Crystal  Symmetry  Case  Method  Remark  Result
(110)-oriented Sc3Te4 surface  C2/m, No. 12  7.8 Å film  HSE12  doubtful: it includes the strain energy of another functional's geometry  specific surface energy 0.59 J/m^2
(100)-oriented GeLaNNi2 surface  Cmcm, No. 63  7.3 Å film  r2SCAN  -  WF 3.64 eV